Formula, Symmetry, Theory, Result
C4H7NO4, C2/c, r²SCAN+rVV10, carbon 2p occupation number per atom 2.4; DOS-weighted average of E − E_VBM over occupied C 2p states -5.17 eV; hydrogen 1s occupation number per atom 0.6; DOS-weighted average of E − E_VBM over occupied H 1s states -5.97 eV; oxygen 2p occupation number per atom 4.7; DOS-weighted average of E − E_VBM over occupied O 2p states -2.92 eV
BaFeF4, Cmc21, r²SCAN+U shifted to the HSE06 gap, real part of the refractive index for E ∥ a at 589 nm 1.58; refractive index at 589 nm for light polarized along b 1.55; c-axis refractive index at 589 nm 1.57
F4 H2 Sr1, "Fddd, no. 70", r2SCAN, b-axis hole effective mass 5.3 m0; mh* along a 13 m0; mh* along c 20 m0
B1 F3 H3 N1, "Pbca, no. 61", r²SCAN with spin–orbit coupling, spin-splitting energy ΔE (VB) 0.00 meV; spin-splitting coefficient αVB 0.00 eV Å; spin-orbit-induced spin splitting in the conduction band 0.00 meV; spin-splitting parameter α of the conduction band 0.00 eV Å